{"compound": "LaTl5Te4", "space_group": "C2/m, No. 12", "method": "MACE-MPA-0 (machine-learned potential)", "enthalpy of formation [eV atom⁻¹]": -0.64}
{"compound": "SnGe5", "space_group": "P21/m, No. 11", "method": "rev-vdW-DF2", "enthalpy of formation [eV atom⁻¹]": 0.04}
{"compound": "Hf2ZrTiN2", "space_group": "Amm2, No. 38", "method": "DFT (PBEsol)", "enthalpy of formation [eV atom⁻¹]": -1.36}
{"compound": "La3YBi4", "space_group": "Cmmm, No. 65", "method": "PET-OMat-S (machine-learned potential)", "enthalpy of formation [eV atom⁻¹]": -0.99}
{"compound": "NbPdGa", "space_group": "I4mm", "method": "PET-MAD-S 1.6 (machine-learned potential)", "enthalpy of formation [eV atom⁻¹]": -0.44}
{"compound": "ZrGe3O8", "space_group": "P2, No. 3", "method": "r2SCAN meta-GGA", "enthalpy of formation [eV atom⁻¹]": -2.22}
{"compound": "CsHg2TlTe3Se", "space_group": "P1, No. 1", "method": "PET-MAD-S 1.6+D3(BJ) (machine-learned potential)", "enthalpy of formation [eV atom⁻¹]": -0.46}
{"compound": "ScHfGe4", "space_group": "Amm2, No. 38", "method": "HSE06 hybrid DFT", "remark": "doubtful: it includes the strain energy of another functional's geometry", "enthalpy of formation [eV atom⁻¹]": -0.57}
{"compound": "Li2AlGaTe2Se2", "space_group": "P1, No. 1", "method": "DFT (PBEsol)", "enthalpy of formation [eV atom⁻¹]": -0.78}
{"compound": "ZrSnSSe3", "space_group": "Pmn21, No. 31", "method": "r2SCAN+D3(BJ)", "enthalpy of formation [eV atom⁻¹]": -1.01}
{"compound": "BaGa2B2O7", "space_group": "R32, No. 155", "method": "MACE-MPA-0+D3(BJ) (machine-learned potential)", "enthalpy of formation [eV atom⁻¹]": -2.50}
{"compound": "AgP2F12", "space_group": "P-1, No. 2", "system": "freestanding sheet, 1-layer slab", "method": "vdW-DF-cx", "enthalpy of formation [eV atom⁻¹]": -2.20}
{"compound": "ZrTa2SiC4", "space_group": "P3m1, No. 156", "method": "r2SCAN meta-GGA", "remark": "doubtful: it includes the strain energy of another functional's geometry", "enthalpy of formation [eV atom⁻¹]": -0.14}
{"compound": "HfCoAl", "space_group": "P-62m, No. 189", "method": "PET-OMat-S (machine-learned potential)", "enthalpy of formation [eV atom⁻¹]": -0.57}
{"compound": "NaAgBi2W4O16", "space_group": "Cm", "method": "r2SCAN meta-GGA", "enthalpy of formation [eV atom⁻¹]": -2.03}
{"compound": "YV2Al4", "space_group": "I4/mmm, No. 139", "method": "PET-OMat-S (machine-learned potential)", "enthalpy of formation [eV atom⁻¹]": -0.36}
{"compound": "W2Ni3IrCo2", "space_group": "Pm, No. 6", "method": "AM05", "remark": "doubtful: it includes the strain energy of another functional's geometry", "enthalpy of formation [eV atom⁻¹]": -0.14}
{"compound": "Ti3Co2Cu", "space_group": "P-3m1, No. 164", "method": "SevenNet-l3i5 (machine-learned potential)", "enthalpy of formation [eV atom⁻¹]": -0.33}
{"compound": "RbKNaCuF6", "space_group": "F-43m, No. 216", "method": "r2SCAN meta-GGA", "enthalpy of formation [eV atom⁻¹]": -2.61}
{"compound": "Sr2ZnO3", "space_group": "C2/c", "method": "r2SCAN meta-GGA", "enthalpy of formation [eV atom⁻¹]": -2.53}
{"compound": "Co2PtSi2", "space_group": "P4/mbm, No. 127", "method": "r2SCAN meta-GGA", "enthalpy of formation [eV atom⁻¹]": -0.40}
{"compound": "ordered Hg0.5Zn0.5Se", "space_group": "I-42d, No. 122", "method": "DFT-LDA", "remark": "doubtful: it includes the strain energy of another functional's geometry", "enthalpy of formation [eV atom⁻¹]": -0.41}
{"compound": "Mg2Cd3Se2Te3", "space_group": "I-4m2", "method": "WC", "remark": "doubtful: it includes the strain energy of another functional's geometry", "enthalpy of formation [eV atom⁻¹]": -0.62}
{"compound": "Ca3HfZr2N6", "space_group": "C2/m, No. 12", "method": "HSE06 hybrid DFT", "enthalpy of formation [eV atom⁻¹]": -1.62}
{"compound": "Ge6TeSe3S2", "space_group": "P1, No. 1", "method": "DFT (PBEsol)", "enthalpy of formation [eV atom⁻¹]": -0.23}
{"compound": "Ni3PtTiSi3", "space_group": "Cmm2", "method": "SOGGA", "remark": "doubtful: it includes the strain energy of another functional's geometry", "enthalpy of formation [eV atom⁻¹]": -0.55}
{"compound": "Ca3Zn", "space_group": "Pnma, No. 62", "method": "r2SCAN+rVV10", "enthalpy of formation [eV atom⁻¹]": -0.11}
{"compound": "Mo3SiGe5", "space_group": "C2, No. 5", "method": "DFT (PBEsol)", "enthalpy of formation [eV atom⁻¹]": -0.26}
{"compound": "Cd3Zn3S4Se2", "space_group": "C2", "method": "r2SCAN meta-GGA", "enthalpy of formation [eV atom⁻¹]": -0.86}
{"compound": "ordered Sn0.75Ge0.25O2", "space_group": "Immm, No. 71", "method": "DFT (PBEsol)", "enthalpy of formation [eV atom⁻¹]": -1.75}
{"compound": "Zr3V3C", "space_group": "Fd-3m", "method": "DFT-LDA", "remark": "doubtful: it includes the strain energy of another functional's geometry", "enthalpy of formation [eV atom⁻¹]": -0.20}
{"compound": "ordered Hf0.5Zr2.5In4", "space_group": "Cmmm, No. 65", "method": "r2SCAN meta-GGA", "enthalpy of formation [eV atom⁻¹]": -0.23}